[Fe(C2H4NO2)2(H2O)2] species in an aqueous medium, octahedral, quintet, ligand bound by 2 amine N and 2 carboxyl O; ligand, in any protonation state: glycinate by ωB97M-V/SMD//B3LYP-D4 with no outer waters => lowest Wiberg bond order from Fe to the ligand's carboxyl O 0.18, highest Wiberg bond order from Fe to the ligand's carboxyl O 0.20, lowest Wiberg bond order from Fe to the ligand's amine N 0.18, highest Wiberg bond order from Fe to the ligand's amine N 0.19, Wiberg bond order from Fe to water 0.13